Formula  Space group  Case  Method  Remark  Result
alpha-As2Te3  C2/m  interstitial Si, with the pure elements as reservoirs  HSE06  a lower state may be missing; the guest may have taken a host atom's site; not checked against measurements  formation energy ΔE_f with the Fermi level at the center of the bandgap 0.53 eV; formation energy E_f of the defect with charge +2 for a Fermi level at the top of the valence band -0.21 eV
MgAl2O4 spinel  Fd-3m  W on Al's site  DD-RSH-CAM  -  emission bandwidth at 300 K for electron capture by a center of charge +2 0.85 eV
180° ferroelectric domain wall parallel to (110) in the polar orthorhombic (Pca2_1) phase of ZrO₂  -  a twin that exchanges a and b, by the operation (b,a,-c)  LDA on r²SCAN+rVV10 geometries  not checked against measurements  γ_DW 498.4 mJ/m²; energy barrier for collective wall migration by one step (O remains in its cation tetrahedron) 17.8 mJ/m²
gas-phase addition MoO2Cl2 + SiH3N(CH3)2 → MoO(N(CH3)2)(SiH3O)Cl2  -  -  transition-state theory with Eckart tunneling on CCSD(T)//ωB97X-D3(BJ)  not checked against measurements; may be far slower at low pressure; its basis overbinds saddles with such heavy atoms, so the barrier is probably too low  log10 rate constant (cm3 molecule-1 s-1, 100 °C, high-P limit) -18.8; log10 rate constant (cm3 molecule-1 s-1, 200 °C, high-P limit) -18.3; log10 rate constant (cm3 molecule-1 s-1, 300 °C, high-P limit) -18.0; log10 rate constant (cm3 molecule-1 s-1, 400 °C, high-P limit) -17.7
adsorbate-free hexagonal La₂O₃(0001)  -  F atom (bonded to 2 La of the surface) of reacted SF6 (split into F4S (on La) and 2 × F (on La)), coverage 0.83 per nm²  r²SCAN on r²SCAN+rVV10 geometries  other products may be lower  Bader charge on F in the ground state -0.76 e
bare (100) face of MgO  -  Hf atom (bonded to 4 N, and to O of the surface) of intact adsorbed Hf(NEtMe)4, coverage 0.71 per nm²  HSE06 ΔSCF on r²SCAN+rVV10 geometries  its lab check passed, but had no case like this; its calibration, in a metal, may not carry over; less sure for a transition metal in a compound  Hf 4f7/2 binding energy (referenced to the vacuum level of the adsorbate-free surface, calibrated to one measured line) 20.12 eV
first transition state in the aqueous oxidation of the Si-Ge bond of SiF3-Ge(GeH3)3 (a cluster model of SiGe) by peracetic acid  -  3 further explicit waters, etchant at 1 mol/L, multistep oxidation; at this point: Si-O forms and H transfer  B3LYP-D4/C-PCM  -  Si-Ge bond distance (bond to the leaving group) 2.379 Å; absolute value of the imaginary frequency 315 cm⁻¹; r(Si–O, forming) 2.090 Å; ∠(incoming group···central atom–leaving group) 90 °
RhAl  Pm-3m, No. 221  Ar at a vacancy trap on the Rh sublattice  r²SCAN+rVV10 on rescaled r²SCAN geometries  not checked against measurements; the small cell strains the interstitial, raising its energy  base-10 logarithm of the number of vacancies per host atom needed to bind half of the argon atoms at 100 °C -85.1; base-10 logarithm of the number of vacancies per host atom needed to bind half of the argon atoms at 400 °C -47.1; base-10 logarithm of the number of vacancies per host atom needed to bind half of the argon atoms at 800 °C -29.4
reactant complex of the gas-phase abstraction Ti(CH3)2Cp2 + NH2 → Ti(CH2)(CH3)Cp2 + NH3  -  doublet  PBE0-D3(BJ)//ωB97X-D3(BJ)  not checked against measurements  enthalpy change from the free reactants at 298 K -7.8 kJ mol⁻¹
Cl loss from adsorbed Al(CH₃)₂Cl to give Al(CH₃)₂* and Cl* on the Al/Sc termination of Al₃Sc(111) after preadsorption of 7.7 Br atoms nm⁻²  -  1.16 nm² cell  rev-vdW-DF2  this method missed its lab check on clean surfaces' barriers; the saddle has no imaginary mode on a rigid slab; any barrier to entering the layer is left out; the saddle is mainly another motion than the bond's breaking  apparent activation energy relative to the gas-phase reactant 0.52 eV
α-cristobalite SiO₂ (101) with silanol number α_OH = 4.9 nm⁻² (single silanols)  -  Cl atom (in ClOV; bonded to V) of the adsorbed product of the step O-VOCl2* + H → O-VOCl* + HCl (earlier: VOCl3 binds at O-H and loses Cl as HCl), coverage 0.61 per nm²  PBEsol ΔSCF on r²SCAN+rVV10 geometries  not checked against measurements; the product may have lower forms  Cl 2p3/2 binding energy shift relative to Cl bonded to V in gas-phase VOCl₃ -1.75 eV
atomic H adsorbed on Si-terminated IrSi(011) (axes b < a < c) precovered with 12.7 F per nm²  -  1.57 nm² cell  rev-vdW-DF2  the surface itself rearranges; the layer rearranges into a lower form than its reference; an adsorbed state may be short-lived; the layer has a lower arrangement that the search missed; the search may have missed a lower arrangement of the layer; may include a further rebuilding of the surface; the layer is metastable  nearest surface Ir distance from adsorbate H 1.60 Å
beta-Si₃N₄  -  pair made of Mg on the Si site and C on the N site, charge 0, spin 1/2, on the N site with 3 Si at a mean 1.73 Å, about C1 symmetry, nucleus: Mg with 3 N at 1.90 to 1.92 Å and 1 C at 2.27 Å, part of the defect, 2.27 Å from the atom with the most spin  HSE06  the isotropic part lacks core polarization  ²⁵Mg isotropic hyperfine coupling constant -5.01 MHz; anisotropic ²⁵Mg hyperfine coupling constant b (A∥ = a + 2b) -2.26 MHz
gaseous Sb2  -  name: diantimony  binary-encounter-Bethe (BEB) theory on G0W0 levels//ωB97X-D3(BJ)  not checked against measurements  ⟨σ_ion v⟩ for Maxwellian electrons at kT_e = 2 eV 1.4e-15 m³/s; ⟨σ_ion v⟩ for Maxwellian electrons at kT_e = 3 eV 7.8e-15 m³/s; ⟨σ_ion v⟩ for Maxwellian electrons at kT_e = 5 eV 3.5e-14 m³/s; ⟨σ_ion v⟩ for Maxwellian electrons at kT_e = 10 eV 1.2e-13 m³/s
gas-phase reaction SnClF + HF → SnF₂ + HCl  -  -  PBE0-D3(BJ)//ωB97X-D3(BJ)  the same calculation in ωB97M-V missed its lab check on activation energies; the saddle lies below the separated products  enthalpic barrier at 298 K from infinitely separated reactants along the singlet reaction path -11.2 kJ mol⁻¹
a single Pd adatom at a B step (with a triangular microfacet) of Ir(111)  -  -  r²SCAN+rVV10  the program warned about an electronic state  E(step foot) − E(terrace) -0.732 eV
single interstitial La atom in a-Al₃O₃N  -  charge +2, Fermi level at mid-gap, mean over cells' lowest sites  HSE06 on r²SCAN geometries  not checked against measurements; a learned potential made the glass; charge or spin leaves the guest in some cells; an electronic state is unsure  dissolution energy with respect to a free La atom -5.27 eV
interstitial oxygen near the interface of an Al₂O₃ layer on Ga-terminated GaAs(001)  -  0.5 Å into the GaAs from interface 2, the lower cation-terminated (001) face of GaAs against Al2O3, bonded to 1 As + 1 Ga at charge 0, bonded to 1 Al + 2 Ga at charge -2  r²SCAN  one site in one model; one charge is only metastable; its depth differs with its charge; the same calculation in HSE06 missed its lab check  trap energy E_T − E_V for the 0/-1 transition, with respect to the GaAs valence band 1.43 eV
aqueous cleavage of the Sn-O bond of Sn(OH)3-OZn(OH)(H2O)2 (a cluster model of an oxide of In, Ga, Zn or Sn, such as IGZO or ITO) by oxalic acid  -  3 further explicit waters, etchant at 1 mol/L, a path on which the metal first binds the new group  r²SCAN-D4/SMD//B3LYP-D4  this method missed its lab check; includes the metal's uptake of water; the metal may hold too few waters; forms with a further bridge, which can be much lower, were left out  G_rel of the reactant complex (RC) at 25 °C, with the infinitely separated reactants set to zero -138.3 kJ mol⁻¹; Gibbs energy of activation Δ‡G for TS1 measured from the isolated reactants (formation of the Sn-O bond, 25 °C) -129.3 kJ mol⁻¹; Gibbs free energy at 25 °C of intermediate Int1 (after the metal binds a new ligand other than water, before bond cleavage) referenced to the infinitely separated reactants -156.8 kJ mol⁻¹; free energy of the second transition state (formation of the Sn–O bond) relative to the isolated reactants at 25 °C -133.9 kJ mol⁻¹; ΔG of the second intermediate vs. separated reactants (bond intact, new ligand other than H2O on the metal, 25 °C) -196.7 kJ mol⁻¹; Gibbs energy of the third transition state relative to the separated reactants (Sn-O forms, Sn-O breaks and H transfer, 25 °C) -118.6 kJ/mol
amorphous In-Ga-Zn oxide (In:Ga:Zn = 3:2:1)  -  In atom (neighbours O at 2.12, 2.14, 2.15 and 2.19 Å; H at 1.76 Å; nearest metal Ga at 3.15 Å; 1.76 Å from the defect) at interstitial H (charge -1; as H on metal; nearest metals In at 1.8 Å, Zn at 2.1 Å, Ga at 2.7 Å, Zn at 3.1 Å and Ga at 3.5 Å)  r²SCAN  not checked against measurements; a learned potential made the glass; usually not the lowest form at this charge; without the cell's charged background, about 0.2 eV higher per unit of positive charge; with the core hole its sign may differ  initial-state In 1s core-level shift (CLS) from the mean In binding energy in the defect-free film -0.21 eV; In 1s BE shift (initial state only, same atom, defective minus pristine) -0.32 eV
HfSiO4  I41/amd  P on Si's site next to P on Si's site, charge 0, atom: P with 3 O at 1.57 to 1.59 Å and 1 Si at 2.31 Å, part of the defect  PBEsol ΔSCF on r²SCAN geometries  such values missed their lab check, which had only other elements  P 2p core-level binding energy shift relative to substitutional P on the Si site in charge state +1 -2.31 eV
bare Pd(111)  -  ordered monolayer of the phosphonic acid C12H27O3P (R-PO(OH)2 → RPO3H* + ½ H2, R = dodecyl), 4.36 molecules per nm², 2 per cell  rev-vdW-DF2  this kind of calculation missed its lab check; r2SCAN+rVV10's magnetism here may be an artefact; such changes were mostly too negative; without spin, though the layer may be magnetic  WF shift vs. uncoated substrate -1.62 eV
rutile TiO₂  -  pair made of an O-site vacancy and Ga on the Ti site, charge 0, spin 1/2, about C1 symmetry, nucleus: Ti with 6 O at 1.84 to 2.06 Å, 2.82 Å from the atom with the most spin  r²SCAN on HSE06 geometries  the defect's images may have set the spin's place  Voronoi atomic spin population ρ 0.117 electrons
polar Pca2₁ phase of Hf₀.₅Zr₀.₅O₂ with 3.12 cat.% Sr and compensating vacancies on 1.56% of O sites  -  (111) film at -2% biaxial strain, one quasi-random Zr16Hf15SrO63 cell, uniform polarization reversal with the polar and spacer layers swapping roles  PBEsol  the same calculation in r2SCAN+rVV10 missed its lab check; real films switch at far lower fields  forward-switching intrinsic E_c, from the steepest gradient of the energy–polarization path 8.6 MV/cm; E_c,int from the path's maximum slope, backward direction 4.8 MV/cm